Computed values

Calculations on Pb substituting for Al in GaAlS2Se (space group Cm) (1 in 6) with B1WC yield a theoretical maximum bandgap in the neighbourhood of the Fermi energy of 1.445 eV, a theoretical ε(lowest unoccupied) − ε(highest occupied) of 0.629 eV, a net magnetic moment of the simulation cell (spin only) of 0.979 Bohr magnetons and a largest on-site spin moment of 0.202 Bohr magnetons.
With PBEsol, we obtain for triclinic BaAu2SnSeS3 (space group P1, no. 1) a formation enthalpy of -0.7 eV/atom.
With HSE06, we obtain for BaN3Br (space group P21/m) a median of the energy distribution of optical transitions of 8.883 eV.
Calculations on neutral Li(i) in cubic LaOH (space group F-43m, no. 216) (24-atom supercell) with r2SCAN+rVV10 (remark: doubtful) yield a net magnetic moment of the simulation cell (spin only) of 1 Bohr magnetons.
Calculations on neutral v(Ca) (next to 8 Ca and 6 In) in rhombohedral Ca4In3 (space group R-3, no. 148) (28-atom supercell) with r2SCAN yield an electronic DOS in a window of about ±0.4 eV centered on the Fermi energy of 0.522 states/eV per atom.
With HSE06, we obtain for neutral v(Ta) (next to 2 Ta and 6 W) in rhombohedral Ta3W3Mo (space group R3m, no. 160) (28-atom supercell) an electronic DOS in a window of about ±0.4 eV centered on the Fermi energy of 0.560 states/eV per atom.
With mTASK, we obtain for monoclinic Ba2Sr2HfSnS8 (space group Pm, no. 6) (remark: doubtful) a hole effective mass mh* harmonically averaged over directions of 0.947 m0.
Calculations on a neutral Pd vacancy in BaPdGe2 (space group R-3m) (52-atom cell) with r2SCAN yield an electronic DOS in a window of about ±0.4 eV centered on the Fermi energy of 0.315 states/eV per atom.